First-principles data

According to r²SCAN+rVV10 with HSE06 band edges, a B substitutional on Zn in MgZnSe2 [No. 115] (ordered alloy) (remark: a charge may not be stable; a further charge may be stable; this method missed its lab check) has a highest thermodynamically stable charge state of 1 e and a q_min (lowest stable charge state) of -1 e. According to hybrid DFT (HSE06), Hf on Al's site in InAlP2 [P-4m2] (remark: a further charge may be stable; this method missed its lab check) has a highest thermodynamically stable charge state of 1 e and a q_min (lowest stable charge state) of 0.00 e.